Crystal & Symmetry & System & Method & Remark & Result \\
\hline
CsCl-type ruthenium monosilicide & - & under 3 GPa & PBE & - & volume per atom 13 Å^3/atom \\
Sn5CuO6 & P4mm, no. 99 & - & r2SCAN+D3(BJ) & - & density of states within about 0.4 eV of the Fermi energy 0.126 states/eV per atom \\
WZrCuO6 & P42nm, no. 102 & (110)-plane biaxial strain: +2% & PBEsol & - & largest single-site spin moment (m_max) 0.668 μB; average in-plane stress (σ_xx + σ_yy)/2 (tensile > 0) 5.725 GPa \\
ordered In0.6Ga0.4P & I-4m2, no. 119 & - & PET-MAD-S 1.6 (machine-learned potential) & - & volume per atom 23 Å^3/atom \\
TaHfC2 & P4/mmm, no. 123 & - & PBEsol & without LO-TO splitting & highest optical phonon frequency at Γ 654 1/cm \\
TaNbW2 & C2/m & C2/m order with 44% unlike pairs & SCAN & doubtful: it includes the strain energy of another functional's geometry & formation enthalpy 0.0 eV per atom \\
cubic BTO & Pm-3m, no. 221 & under uniaxial strain of +1% in the [110] direction & rigid-ion Morse (force field) & - & lowest q = 0 optical phonon frequency ν_opt (minus sign if imaginary) 187.5 1/cm \\
SmMn2Si2 & I4/mmm & - & PET-OMat-S (machine-learned potential) & - & formation enthalpy -0.6 eV per atom \\
In4SSeTe4 & C2/m, no. 12 & - & PBE+D3(BJ) & - & mean distance d_avg of the 6 nearest atoms from the In site 2.910 Å \\
Na2Hf3Cl8 & R3m & +4.5% biaxial strain in the (11-20) plane, other dimensions held & PBE0@PBE & - & calculated smallest direct gap 1.754 eV \\
SnIn3Cu2Au2 & Pmm2, no. 25 & (010) biaxial strain, ε_∥ = +2%, ε_⊥ = 0 & PET-OMat-S (machine-learned potential) & - & energy relative to the unstrained structure 7.087 meV/atom; average in-plane stress (σ_xx + σ_yy)/2 (tensile > 0) 2.612 GPa \\
ZrMn9O15 & Cm & - & r²SCAN & - & net magnetization 1.5 μB/atom \\